Calculated properties

r2SCAN+rVV10 predicts that Rb3In2Sb3 in Cmcm, No. 63 has a total magnetic moment per atom of 0.0 μB per atom.

HSE06 predicts that Ni2GaO4 in Imma has a total magnetic moment per atom of 0.4 μB per atom.

r2SCAN+rVV10 gives Cd4MnTe5 in I-4m2, No. 119 a total magnetic moment per atom of 0.0 μB per atom.

PBEsol predicts that LiRh in P-6m2, No. 187 has a total magnetic moment per atom of 0.0 μB per atom.

r2SCAN+U predicts that SrCoF6 in R-3m, No. 166 has a total magnetic moment per atom of 0.0 μB per atom.

r2SCAN+rVV10 predicts that MgBe2Te3 in Cc has a total magnetic moment per atom of 0.0 μB per atom.

r2SCAN gives Hf4TiN4 in I4/m, No. 87 (remark: the magnetic order is undecided) a total magnetic moment per atom of 0.0 μB per atom.

r2SCAN gives KBaAlH6 in F-43m, No. 216 a total magnetic moment per atom of 0.0 μB per atom.